Simulation summary

Within r2SCAN, Pt-site Co (12-fold site) in Ti5Pt3 [P-4m2] (site fraction 1/12) is found to have a lattice parameter a of 4.943 Å, a unit-cell parameter c of 5.050 Å, an average distance from the dopant site to its 12 nearest neighbors of 2.739 Å and a lattice volume change on a per-atom basis of -0.994 %.

Ta-site Zr (next to 8 Ta) in Ta7Mo5 [Cmmm] (site fraction 1/14) was studied in r2SCAN, where its lattice parameter a equals 6.527 Å, its unit-cell parameter b equals 19.49 Å, its unit-cell parameter c equals 3.219 Å, its average distance from the dopant site to its 8 nearest neighbors equals 2.887 Å and its lattice volume change on a per-atom basis equals 0.939 %.

Y2ScIn2 [P4/mbm] was studied in r2SCAN, where its lattice parameter a equals 7.877 Å, its unit-cell parameter c equals 4.416 Å, its density equals 5.483 g/cm³, its mean nearest-neighbour distance equals 3.015 Å and its minimum interatomic distance equals 2.879 Å.

Within r2SCAN, Hg-site In (site 2 of 2) in ordered Cd0.25Hg0.75Te [P-4m2] (site fraction 1/12) is found to have a lattice parameter a of 4.669 Å, a unit-cell parameter c of 13.16 Å, an average distance from the dopant site to its 4 nearest neighbors of 2.854 Å and a lattice volume change on a per-atom basis of 1.167 %.

NbWSe2Te2 [Cm] was studied in r2SCAN+rVV10, where its lattice parameter a equals 27.81 Å, its unit-cell parameter b equals 3.491 Å, its unit-cell parameter c equals 6.040 Å and its angle β between the conventional lattice vectors a and c equals 101.6 deg.

Ba2PbF6 [Immm] was studied in HSE06, where its lattice parameter a equals 4.337 Å, its unit-cell parameter b equals 6.121 Å, its unit-cell parameter c equals 12.96 Å, its density equals 5.752 g/cm³, its mean nearest-neighbour distance equals 2.613 Å and its minimum interatomic distance equals 2.588 Å.

Within r2SCAN+D3(BJ), Cl substituting for S (site 7 of 8) in TiSn3S8 [P3m1] (1 in 24) is found to have a lattice parameter a of 3.613 Å, a unit-cell parameter c of 23.64 Å, an average distance from the dopant site to its 3 nearest neighbors of 2.717 Å and a lattice volume change on a per-atom basis of 0.381 %.

Within r2SCAN, Sc-site Hf in ScGeTaO6 [P4_2nm] (site fraction 1/4) is found to have a lattice parameter a of 4.653 Å, a unit-cell parameter c of 9.173 Å, an average distance from the dopant site to its 6 nearest neighbors of 2.079 Å and a lattice volume change on a per-atom basis of 0.573 %.